At the DFT (PBE) level, orthorhombic W₄Mo (space group Fmmm, No. 69) (-1.5% equibiaxial strain in (100)) shows a lattice constant a of 3.220 Å, a lattice constant b of 4.433 Å, a lattice constant c of 22.16 Å, a density of 17.45 g/cm³, a mean distance to the nearest neighbour of 2.736 Å and a shortest distance from W to its first shell of neighbours of 2.733 Å.
At the DFT (PBE) level, hexagonal Co₈SiGe₃ (space group P6̄m2, No. 187) shows a lattice constant a of 3.970 Å, a lattice constant c of 9.978 Å, a density of 8.745 g/cm³ and a mean distance to the nearest neighbour of 2.348 Å.
According to DFT (PBEsol), orthorhombic ZrSi₂O₆ (space group C222, No. 21) (+1.2% equibiaxial strain in (001)) has a lattice constant a of 5.249 Å, a lattice constant b of 10.03 Å, a lattice constant c of 5.912 Å, a density of 2.598 g/cm³, a mean distance to the nearest neighbour of 1.662 Å and a shortest distance from O to its first shell of neighbours of 1.625 Å.
According to DFT (r2SCAN), AlSb (space group R-3m) (at 8 GPa) (remark: doubtful: the k-mesh, or the interpolation on it, may be too coarse) has a lattice constant a of 3.137 Å, a lattice constant c of 14.28 Å, a mean distance to the nearest neighbour of 2.991 Å, a shortest distance from Sb to its first shell of neighbours of 2.991 Å and a longest distance from Sb to its first shell of neighbours of 3.137 Å.
At the DFT (PBE) level, orthorhombic ZrTi₇N₄ (space group Amm2, No. 38) (under uniaxial strain of -3% in the [001] direction) shows a lattice constant a of 6.189 Å, a lattice constant b of 7.051 Å, a lattice constant c of 6.965 Å, a density of 5.270 g/cm³, a mean distance to the nearest neighbour of 2.059 Å and a shortest distance from Ti to its first shell of neighbours of 1.988 Å.
According to DFT (PBEsol), trigonal CoAl (space group P3̄m1, No. 164) has a lattice constant a of 2.665 Å, a lattice constant c of 12.50 Å, a density of 5.568 g/cm³ and a mean distance to the nearest neighbour of 2.487 Å. In experiments on CoAl (B2, Pm-3m), the density is 6.14 g/cm³ (from lattice parameters).
At the DFT (PBEsol) level, rhombohedral SnGe (space group R3̄m, No. 166) shows a lattice constant a of 4.323 Å, a lattice constant c of 21.18 Å, a density of 5.561 g/cm³, a mean distance to the nearest neighbour of 2.554 Å, a shortest distance from Ge to its first shell of neighbours of 2.459 Å and a longest distance from Ge to its first shell of neighbours of 2.648 Å.
At the DFT (PBEsol) level, trigonal Cd₂ZnSe₃ (space group P3m1, No. 156) (+0.75% equibiaxial strain in (112̄0)) shows a lattice constant a of 4.201 Å, a lattice constant c of 20.91 Å, a density of 5.519 g/cm³, a mean distance to the nearest neighbour of 2.545 Å, a shortest distance from Zn to its first shell of neighbours of 2.452 Å and a longest distance from Zn to its first shell of neighbours of 2.532 Å.
According to PBE+U, rhombohedral SrNi₂HfO₆ (space group R3̄c, No. 167) has a lattice constant a of 5.218 Å and a lattice constant c of 35.82 Å.
At the PBE+D3(BJ) level, monoclinic WMoS₄ (space group Pm, No. 6) (-1% equibiaxial strain in (001)) shows a lattice constant a of 5.411 Å, a lattice constant b of 3.124 Å, a lattice constant c of 6.305 Å, a density of 6.635 g/cm³, a mean distance to the nearest neighbour of 2.396 Å and a shortest distance from S to its first shell of neighbours of 2.393 Å.
At the DFT (PBEsol) level, monoclinic ScCu₃In₂O₆ (space group C2/m, No. 12) (under uniaxial strain of +1.5% in the [010] direction) shows a lattice constant a of 11.60 Å, a lattice constant b of 3.323 Å, a lattice constant c of 9.458 Å, a density of 5.773 g/cm³, a mean distance to the nearest neighbour of 1.906 Å and a shortest distance from O to its first shell of neighbours of 1.817 Å.
According to r²SCAN+D3(BJ), monoclinic RuO₄ (space group C2/c, No. 15) (at a pressure of 8 GPa) has a lattice constant a of 8.549 Å, a lattice constant b of 3.975 Å, a lattice constant c of 7.691 Å, a density of 4.695 g/cm³, a mean distance to the nearest neighbour of 1.684 Å and a shortest distance from O to its first shell of neighbours of 1.683 Å. Measurements on RuO4 (monoclinic, C2/c) at ambient pressure find a density of 3.29 g/cm³ (298 K).
According to DFT (PBE), a 2D sheet of NbMoS₃Se (+1.5% uniaxial strain along the shortest lattice vector) has a lattice constant a of 3.363 Å, a lattice constant b of 5.715 Å, a mean distance to the nearest neighbour of 2.452 Å, a height between the outermost atoms of 3.255 Å, a shortest distance from Nb to its first shell of neighbours of 2.467 Å and a longest distance from Nb to its first shell of neighbours of 2.618 Å.
At the DFT (r2SCAN) level, orthorhombic Zr₄HfO₁₀ (space group Immm, No. 71) (at a pressure of 6 GPa) shows a lattice constant a of 3.568 Å, a lattice constant b of 5.046 Å, a lattice constant c of 17.84 Å, a density of 7.273 g/cm³, a mean distance to the nearest neighbour of 2.181 Å and a shortest distance from Zr to its first shell of neighbours of 2.185 Å.
At the DFT (r2SCAN) level, tetragonal BaSr₂Ge₃O₉ (space group P4/mmm, No. 123) shows a lattice constant a of 3.847 Å, a lattice constant c of 11.54 Å, a density of 6.560 g/cm³, a mean distance to the nearest neighbour of 2.072 Å, a shortest distance from Ba to its first shell of neighbours of 2.720 Å and a longest distance from Ba to its first shell of neighbours of 2.784 Å.
According to PBE+D3(BJ), 1T-SnSe₂ (space group P3̄m1, No. 164) (under uniaxial strain of +2% in the [11̄00] direction) has a lattice constant a of 3.896 Å, a lattice constant c of 5.946 Å, a density of 5.948 g/cm³, a mean distance to the nearest neighbour of 2.732 Å, a shortest distance from Sn to its first shell of neighbours of 2.732 Å and a longest distance from Sn to its first shell of neighbours of 2.757 Å. In experiments on unstrained SnSe2 (CdI2 type (C6), P-3m1), a = 3.811 Å. In experiments on unstrained SnSe2 (trigonal, P-3m1), the density is 6.01 g/cm³.